Simulation summary

Crystal & Symmetry & Case & Theory & Remark & Result \\
\hline
Sc4Te4Se & C2/m & - & HISS & - & calculated band gap 0.00 eV \\
BiSb2GaTe6 & Cm & neutral Te vacancy (site 5 of 6), 30-atom cell, from the pure elements & HSE06 & doubtful: it includes the strain energy of another functional's geometry & formation energy 0.89 eV \\